With r2SCAN, we obtain for Sr2CuSeO6 (I4/m) a V/N of 11.7 Å³ per atom. Calculations on LaLuSi2 (Amm2) with HSE06 yield a V/N of 23.0 Å³ per atom. With optB86b-vdW, we obtain for AlB2 (P6/mmm) a V/N of 8.6 Å³ per atom. Calculations on C12H10As2Te2 (P1) with r²SCAN+D3(BJ)-ATM+SOC yield a V/N of 13.8 Å³ per atom.